Calculated properties

Formula  Symmetry  Functional  Result
orthorhombic YP5O14  -  r2SCAN meta-GGA  C44 26.5 GPa; C55 32.5 GPa; C66 52.4 GPa
CaCr2(PO4)2  P-1  r²SCAN+U  C24 7.0 GPa; C25 -10.9 GPa; C26 -3.6 GPa; C34 2.4 GPa; C35 -13.3 GPa; C36 0.2 GPa
Ni2RhInB  #123  r2SCAN meta-GGA  C11 326 GPa; C12 131 GPa; C13 110 GPa; C33 388 GPa; C44 23.5 GPa; C66 59.5 GPa
TbNiAl2  #63  r2SCAN meta-GGA  C11 185 GPa; C12 60.8 GPa; C13 84.9 GPa; C22 141 GPa; C23 51.2 GPa; C33 171 GPa
Sr5CaO6  #12  r2SCAN meta-GGA  C11 178 GPa; C12 54.4 GPa; C13 57.6 GPa; C22 177 GPa; C23 57.4 GPa; C33 174 GPa